A hydroxyl's O at interstitial H (charge +1) in amorphous multicomponent oxide with In, Ga and Zn cations in a mole ratio of 10:1:1 was studied in LAK with a full core hole on r²SCAN geometries (remark: such values missed their lab check; a learned potential made the glass; some sites aren't minima in HSE06; some sites include a lasting rearrangement of the glass), where its standard deviation (1σ) of the O K-edge absorption centroid shift over 28 sites equals 0.22 eV, its site-matched ΔE_c of the O K edge relative to the pristine host, averaged over 6 sites bonded to 2 In equals 0.99 eV, its defect-induced shift of the O K-edge XANES centroid for the same atom (mean of the 7 sites with 2 In + 1 Zn coordination) equals 0.98 eV and its site-matched ΔE_c of the O K edge relative to the pristine host, averaged over 13 sites bonded to 3 In equals 1.02 eV.